First-principles data

At the LDA level, TiBrCl (Imma) (remark: doubtful: it includes the strain energy of another functional's geometry) shows an energy difference ΔE with respect to the P4/nmm ordered configuration of -0.740 meV atom⁻¹.